Simulation summary

tetragonal InCoO₂ [P4₁2₁2, #92] was studied in r2SCAN, where its largest on-site spin moment equals 2.560 μ_B.